optPBE-vdW predicts that Na1 Nd1 O2 (space group #166) (remark: doubtful: the cells may be in different spin or electronic states, so their differences needn't come from the stated change) has a calculated band gap of 0.4 eV.
HSE06 predicts that Cr1 Cu1 Ta2 (space group #123) has a density of states within about 0.2 eV of the Fermi energy of 0.700 states/eV per atom, a mean magnitude of the group velocity on the Fermi surface of 3.531 10⁵ m/s, a G_Hill of 52.60 GPa, an E_VRH of 145.5 GPa, an elastic tensor component C11 of 328.1 GPa and an elastic tensor component C12 of 160.4 GPa.
r2SCAN+D3(BJ) predicts that C₄H₁₁NO₂S (space group #31) has a directionally averaged hole effective mass (harmonic mean) of 1.476 m_e.
MACE-MPA-0 (machine-learned potential) predicts that TaAg6Sb (space group P4/mmm) has a G_Hill of 20.48 GPa, an E_VRH of 56.74 GPa, an elastic tensor component C11 of 113.0 GPa, an elastic tensor component C12 of 63.32 GPa, an elastic tensor component C13 of 76.52 GPa and an elastic tensor component C33 of 87.02 GPa.